Simulation summary

* NaVCl6 [#148]: r2SCAN (remark: without LO-TO splitting) highest zone-center phonon frequency 345 cm-1
* lithium superoxide [#14]: PBEsol (remark: without LO-TO splitting) highest zone-center phonon frequency 1224 cm-1
* Ba2Y2O5 [#12]: r2SCAN (remark: without LO-TO splitting) highest zone-center phonon frequency 511 cm-1
* FePt2Hg [#123], in the FePt2Zn lattice: HSE06 (remark: without LO-TO splitting) highest zone-center phonon frequency 292 cm-1
* ScIn2BN4 [#12]: PET-OMat-S (machine-learned potential) (remark: without LO-TO splitting) highest zone-center phonon frequency 667 cm-1
* Ti4Si2CN [#164]: r2SCAN (remark: without LO-TO splitting) highest zone-center phonon frequency 647 cm-1
* SrMgC2O6 [#148], +2% biaxial strain parallel to (0001): PBEsol (remark: without LO-TO splitting) highest zone-center phonon frequency 1423 cm-1
* Al2B3N5 [R3m], -2.25% biaxial strain in the (0001) plane: r2SCAN (remark: without LO-TO splitting) highest zone-center phonon frequency 1241 cm-1